DFT results

When a N vacancy complexed with substitutional Ga on the Al site in wurtzite aluminium nitride (overall spin moment 0 μB when the defect charge is +1, 1 μB when it is 0) is calculated with HSE06 (remark: such values missed their lab check), the spectral width of the emission at T = 0 K (e⁻ capture, initial q = +1) is 0.49 eV and the 0 K emission peak width (FWHM) for capture of a VBM hole by the 0 charge state is 0.51 eV.